Calculations on the reaction O-SiH3* + Me2NNH2 → O-SiH2(NHNMe2)* + H2 (co-reactant's ligand exchange; following O-H* + SiH3(NiPr2) → O-SiH3* + HNiPr2; the grafted Si is bonded to one O of the surface) on hydroxylated α-cristobalite SiO2(101) (single silanols, 4.9 OH/nm²) (calculated in a cell of 1.63 square nanometers) with HSE06-D3(BJ)//r2SCAN+rVV10 yield a computed band gap of the thin slab before the reaction step (surface states included) of 7.51 eV, a slab HOMO energy vs. vacuum before reaction of -8.86 eV, a slab LUMO energy relative to vacuum before the reaction step of -1.35 eV, a computed energy gap of the thin slab including surface states at the reaction's saddle point of 5.71 eV, a computed E_gap (thin slab, incl. surface states, after reaction, any gas product removed) of 5.39 eV and a highest occupied level of the slab relative to the vacuum level after the reaction and removal of any gaseous product of -6.53 eV.